[HSE06] galena (lead(II) sulfide), Mo in an interstitial position (remark: a lower state may be missing; a further charge may be stable; this method missed its lab check): maximum stable charge state, q_max = 4 e, lowest thermodynamically stable charge state = 0.00 e
[PBEsol ΔSCF on r2SCAN+rVV10 geometries] bare GaN(10-10), Pt atom (in C8H13Pt; bonded to 4 C, and to N and Ga of the surface) of reacted Pt(MeCp)Me3 (split into C8H13Pt (on Ga and N) and CH3 (on Ga)), coverage 1.01 per nm² (remark: its lab check passed, but had no case like this; its calibration, in a metal, may not carry over; other products may be lower; less sure for a transition metal in a compound): binding energy E_b of the platinum 4f7/2 level with respect to the vacuum level of the surface without adsorbates (calibrated to one measured line) = 77.72 eV
[ωB97M-V//ωB97X-D3(BJ)] the gas-phase protolysis MoCp2Cl2 + HCOOH → Mo(HCOO)Cp2Cl + HCl (remark: spin-contaminated): Eckart transmission coefficient for the highest-energy transition state at 100 °C = 1, Eckart transmission coefficient for the highest-energy transition state at 200 °C = 1, Eckart transmission coefficient for the highest-energy transition state at 300 °C = 1, Eckart transmission coefficient for the highest-energy transition state at 400 °C = 1
[r2SCAN+rVV10] a-TiSi₂O₆, one He atom, at one cell's bottleneck, in a ring of 1 Ti, 7 Si and 8 O atoms, centred 1.73 Å from the nearest atom of the undisturbed glass, closest contact He to O 2.40 Å (remark: a learned potential made the glass): length of the jump through the saddle point = 6.3 angstrom, maximum displacement of any glass atom between the initial and final states of the hop = 0.1 angstrom, activation energy for that single hop out of the shallower well (coarser computational settings) = 0.26 eV, migration energy E_m for that individual jump from its deeper side, computed with coarser settings = 0.27 eV
[RPBE//r2SCAN+rVV10] Ge(111)–H (one H per surface Ge) after uptake of 7.2 O per nm², removal of one surface atom as Ge(g), 1.25 nm² cell (remark: not checked against measurements; an upper bound): energy cost of removal at the easiest site found, with any ligands abstracted from the surface = 4.64 eV
[harmonic transition-state theory on r2SCAN+rVV10//rev-vdW-DF2] BH₃* → BH₂* + H* on Rh(211) precovered with 5.6 Cl/nm², 1.07 nm² cell (remark: the same calculation in rev-vdW-DF2 missed its lab check on clean surfaces' barriers; the slab's lower magnetic state isn't used): log10 of the forward rate coefficient in s⁻¹ at 200 °C = 10.6, log10 of the forward rate coefficient in s⁻¹ at 300 °C = 11.2, log10 of the forward rate coefficient in s⁻¹ at 400 °C = 11.5, log10 of the reverse rate constant in s⁻¹ at 300 °C, per site at unit coverages = 6.6
[r2SCAN ΔSCF] HfO₂/SiO₂ (both amorphous) between (001)-oriented TiN electrodes with O added at an areal density of 1.7 nm⁻², O atom (bonded to 2 Si at 1.59 to 1.66 Å with an angle of 166°; 2.2 Å from the defect's centre; 4.0 Å into the amorphous SiO2 from the electrode's outer plane) at an O vacancy (2.0 Å into the amorphous SiO2 from the electrode's outer plane) in a stack (remark: atoms' shifts narrowly missed their lab check; one small model of the interface; the stack has a lower, rebuilt form; the oxide's binding energies are probably too high): O 1s BE (vs. E_F, calibrated to one measured line) = 531.62 eV
[optB86b-vdW on r2SCAN geometries] orthorhombic iridium monosilicide (IrSi) (Pnma), La diffusion via vacancies, on Si's site, paired with a vacancy of Si, axes b < a < c (remark: not checked against measurements; may not be converged with the cell's size; the host rearranges differently round the pair and the lone vacancy; in the lowest pair an atom of Ir has filled the Si vacancy and left its own site empty): impurity–vacancy binding energy (positive if attractive) = 2.62 eV
[harmonic transition-state theory on RPBE//rev-vdW-DF2] the reaction MoH2Cp2* → MoH2(Cp)* + (Cp)* on Mo(321) precovered with 10.8 H per nm², 1.67 nm² cell (remark: an adsorbate's ring lies on the surface, and has nearly left its metal; may be too fast, as any rise to the separated fragments isn't counted): log10 of the forward rate coefficient in s⁻¹ at 200 °C = 12.6, log10 of the forward rate coefficient in s⁻¹ at 300 °C = 12.6, log10 of the forward rate coefficient in s⁻¹ at 400 °C = 12.6
[optB88-vdW on rev-vdW-DF2 geometries] bare tetragonal SrTiO3(001), TiO2-ended, ordered monolayer of the thiol C8H18S (R-SH → RS* + H*, R = octyl, H* on a surface anion), 4.95 molecules per nm², 3 per cell (remark: this kind of calculation missed its lab check; such changes were mostly too negative; protons moved, so the layer isn't quite the equation's product): ΔWF upon coating (vacuum-level offset, band bending not included) = -0.27 eV
[r2SCAN molecular dynamics] chlorine-modified monoclinic ZrO₂(1̄11) (formerly bare, O substituted by 2 Cl, 3.0 per nm²), recoil ejection of Zr from the surface, kick along the outward normal to the Zr atom, which has 4 Zr-O and 2 Zr-Cl bonds to the surface and lies 2.35 Å below the highest atom, 1.33 nm² cell at 0 K, one trajectory after a recoil of 20.5 eV (remark: may be off, as the trajectory didn't conserve energy well): ejection angle from the surface normal as the ZrCl₂O clears the surface = 53 °, in-plane translational energy of ZrCl₂O on leaving the surface = 1.27 eV, internal kinetic energy of ZrCl₂O at the moment of escape = 1.38 eV, lattice kinetic energy as the departing ZrCl₂O clears the slab = 3.46 eV, maximum substrate atom displacement at the moment of ZrCl₂O escape = 0.86 angstrom
[CCSD(T)//ωB97X-D3(BJ)] the gas-phase protolysis RhCl3 + (CH3)2NNH2 → Rh(CH3N(CH3)NH)Cl2 + HCl (remark: the same calculation in ωB97M-V missed its lab check on transition metals' reaction enthalpies; a ground state's spin is unsure): heat of reaction ΔH at 298 K = -132.5 kJ mol⁻¹
[rev-vdW-DF2//r2SCAN+rVV10] a-Si₃N₄ with 4.3 NH₂/nm² and 4.3 NH/nm², etch step (*N)2(*NH)Si(NH2) + HF(g) → (*N)2(*NH)SiF + NH3(g) (HF replacing NH2, with a neighbouring group of the surface as the proton's relay), at the Si that starts bonded to N at 1.71, N at 1.71, N at 1.81 and N at 1.85 Å, whose 1.71 Å bond breaks, 1.16 nm² cell (remark: r2SCAN+rVV10 missed its lab check on barriers; its edge-sharing tetrahedra may be unusually reactive; one patch of a glass that a learned potential made; one site of one small amorphous model; other bonds change too; the surface is metastable, as it has a lower form): activation energy of the reverse reaction starting from the adsorbed products = 1.50 eV
[r2SCAN-D4//ωB97X-D3(BJ)] bimolecular gas-phase exchange InH(CH₃)₂ + BH₃ → InH₂(CH₃) + BH₂CH₃ (remark: not checked against measurements): heat of reaction ΔH at 298 K = -40.0 kJ mol⁻¹
[r2SCAN] amorphous indium gallium zinc oxide with an atomic ratio of In:Ga:Zn = 1:2:1, In atom (bonded to 5 O; 3.29 Å from the defect) at an O vacancy holding one H (charge +1; as H on metal; the missing O was bonded to 1 In and 2 Ga; nearest metals Ga at 1.8 Å, Ga at 2.2 Å, In at 3.3 Å, In at 3.4 Å and Ga at 3.5 Å) (remark: not checked against measurements; a learned potential made the glass; without the cell's charged background, about 0.2 eV higher per unit of positive charge; with the core hole its sign may differ): initial-state In 1s binding energy relative to the average for indium in the defect-free film = -0.11 eV, initial-state In 1s core-level binding energy shift relative to the same atom in the defect-free structure = 0.10 eV
[optB88-vdW//rev-vdW-DF2] SiBrN(CH₃)₂* → N(CH₃)₂* + SiBr* on the Si-terminated ZrSi₂(021) surface (c < a < b) (remark: not checked against measurements): energy of reaction with all species adsorbed separately = -0.67 eV
[PBEsol on r2SCAN geometries] OsAl (Pm-3m), dissolved Mn, rich limits set by the pure elements or spontaneous vacancies, ignoring other compounds (remark: the same calculation in r2SCAN missed its lab check; this route is in doubt): activation energy for Os-vacancy-mediated diffusion at equilibrium under Os-rich conditions, referenced to the most stable site = 4.56 eV, Q (V_Os mechanism, equilibrium, Al-rich, from the most stable site) = 3.63 eV
[PBEsol] Au dopant at the fcc-Cu Σ17[001](410) STGB, one solute atom per 0.79 nm² (remark: only its sign in r2SCAN was checked against measurements): free-surface minus interface segregation energy per solute atom (Rice-Wang, negative = embrittling), with the most stable site on either fracture surface = 0.17 eV
[DD-r2SCAN] HZO (HfZrO₄) (Pc), C–H defect pair (C_O–Hᵢ), on the O site with 1 Hf + 2 Zr neighbours at a mean 2.11 Å, net spin 0 μB at charge +3 and 1 μB at charge +2, in a metastable form at charge +2 (remark: it has rearranged away from the named sites; one charge is never the lowest (negative U); such values missed their lab check): E(q = +3, R_eq of q = +2) − E(q = +3, R_eq of q = +3) = 2.70 eV, S_HR in charge state +3, from the geometry of charge state +2 = 39, effective mode energy in charge state +3, one-dimensional +3/+2 configuration coordinate = 69 meV, E(q = +2, R_eq of q = +3) − E(q = +2, R_eq of q = +2) = 2.47 eV, S_HR in charge state +2, from the geometry of charge state +3 = 54, effective mode energy in charge state +2, one-dimensional +3/+2 configuration coordinate = 43 meV
[r2SCAN+rVV10] Si(100)-p(2×2) + 8.5 I/nm², adsorbed on the bare buckled-dimer surface, reaction I(g) → I(surface), 1.18 nm² cell (remark: this method missed its lab check on metals; a rebuilt layer, which a real surface needn't reach): integral reaction energy at this coverage, averaged from zero coverage = -2.51 eV
[optB88-vdW//rev-vdW-DF2] reaction Sc(Me-amd)Cp2* → ScCp2* + Me-amd* on Sc/Si-terminated ScSi(010) (axes c < a < b), Me-amd: N,N'-dimethylacetamidinate (remark: the same calculation in rev-vdW-DF2 missed its lab check; an adsorbate's ring lies on the surface, and has nearly left its metal): transition-state energy relative to the adsorbed reactant = 0.85 eV
[HISS] substitutional fluorine impurity (F_O) in an amorphous oxide of Ga and Zn in the atomic ratio 1:1, at an O site originally bonded to Ga at 1.85 Å, Ga at 1.89 Å, Zn at 1.97 Å (remark: a learned potential made the glass; not checked against measurements; one site in one model; a lower form exists): Fermi level, counted upwards from the conduction band minimum, at which the ion takes two electrons and parts into a neutral O vacancy and a distant ion (charge +1) = -0.07 eV
[harmonic transition-state theory on r2SCAN+rVV10//rev-vdW-DF2] the reaction HCOOH* → HCO* + OH* on Pt(111) (remark: the same calculation in rev-vdW-DF2 missed its lab check on barriers): log10 of the forward rate coefficient in s⁻¹ at 200 °C = 4.5, log10 of the forward rate coefficient in s⁻¹ at 300 °C = 5.8, log10 of the forward rate coefficient in s⁻¹ at 400 °C = 6.7, log10 of the reverse rate constant in s⁻¹ at 300 °C, per site at unit coverages = 10.1, log10 of the probability of reaction per surface impingement from the gas at 300 °C = -3.6
[r2SCAN] amorphous In-Ga-Zn oxide (In:Ga:Zn = 1:3:6), Zn atom (bonded to 4 O; 2.91 Å from the defect) at an O vacancy holding one H (charge +1; as H on metal; the missing O was bonded to 1 Ga and 3 Zn; nearest metals Zn at 1.8 Å, Zn at 1.8 Å, Zn at 2.7 Å, Zn at 2.9 Å and Ga at 2.9 Å) (remark: not checked against measurements; a learned potential made the glass; includes a lasting rearrangement of the glass; without the cell's charged background, about 0.2 eV higher per unit of positive charge; with the core hole its sign may differ): initial-state Zn 1s binding energy relative to the average for zinc in the defect-free film = -0.29 eV, initial-state Zn 1s core-level binding energy shift relative to the same atom in the defect-free structure = 0.01 eV
[PBE0-D3(BJ) on r2SCAN+rVV10 geometries] a-Al₂SiO₅, reaction Al-O + H2 → Al-H + H-O of one molecule with one Al-O bond, at one 1.74 Å bond picked as typical, with the attacked Al bonded to 4 O, and the leaving O to 3 Al at angles of 100° and 129° to the bond (remark: the same calculation in r2SCAN+rVV10 missed its lab check on reaction energies; a learned potential made the glass; other bonds change too; the search is unsure in glasses with a metal; the attacked bond doesn't fully break): reaction energy ΔE referenced to the isolated molecule and the bare glass, negative if favorable = 2.08 eV
[optB88-vdW on rev-vdW-DF2 geometries] bare Ag(111) surface, ordered monolayer of the carboxylic acid C7HF5O2 (R-COOH → RCOO* + ½ H2, R = pentafluorophenyl), 2.78 molecules per nm², 1 per cell (remark: this kind of calculation missed its lab check; such changes were mostly too negative; noisy by about 0.05 eV): WF shift vs. uncoated substrate = 0.76 eV
[PBEsol ΔSCF on r2SCAN geometries] rhombohedral perovskite LAO, H–H defect pair (Hᵢ–Hᵢ), charge 0, atom: Al with 6 O at 1.90 to 1.93 Å, 2.4 Å from the defect (remark: such values missed their lab check, which had only other elements): ΔBE(Al 2p) vs. defect-free bulk = 0.09 eV
[RPBE] single adatom of W on Ru(0001) with one quarter of its top-layer sites taken by Ti (remark: not checked against measurements; the added element's arrangement is assumed): hopping barrier along the easiest diffusion direction = 1.685 eV
[CCSD(T) with measured sublimation enthalpies] reaction Ir(hfac)(CO)2(g) + (CH3)2NNH2(g) → Ir(s) + 2 CF3CHO(g) + CH3NCH2(g) + HCN(g) + 2 CO(g) + 1/2 H2(g), hfac: hexafluoroacetylacetonate: reaction enthalpy at 298 K = 2.63 eV
[HSE06] cubic copper(I) oxide (Cu₂O) (Pn3̄m), S in an interstitial position, in the lowest form on its migration path (remark: a rival form or path lies close; the supercell may bias an open shell's anisotropy; depends on the cell's size; not checked against measurements): lowest eigenvalue of the elastic dipole tensor in charge state 0 (positive for lattice expansion) = 13.2 eV, P_2 (q = 0), elastic dipole tensor eigenvalue with P_1 ≤ P_2 ≤ P_3 (positive for expansion) = 15.3 eV, largest eigenvalue of the defect force-dipole tensor at charge 0 (positive when the defect expands the lattice) = 16.9 eV
[r2SCAN-D4 on a saddle from the learned potential OrbMol-v2] gas-phase protolysis WH2Cp2 + PH3 → WH(PH2)Cp2 + H2 (remark: not checked against measurements; DFT didn't confirm this saddle): saddle-point electronic energy relative to the reactant asymptote on the singlet PES (step 1 of 2) = 325.6 kJ mol⁻¹, saddle-point electronic energy relative to the reactant asymptote on the singlet PES (step 2 of 2) = 377.5 kJ mol⁻¹
[HSE06 on r2SCAN geometries] bulk ZnSe (F-43m) in which 3.12% of the selenium sites are occupied by nitrogen (impurity density 6.9×10²⁰ cm⁻³), periodic array of neutral dopants, at the undoped r2SCAN lattice, no spin-orbit coupling (remark: not checked against measurements): E_V(doped) − E_V(undoped) with the host cores aligned = 0.045 eV, Bloch character retained by the valence band edge = 96 %, N contribution to the valence band maximum = 2.5 %, energy shift of the bottom of the conduction band on doping, with the cores of the host atoms lined up = -0.109 eV, unfolded spectral weight of the conduction band minimum = 96 %, N character of the CBM = 2.4 %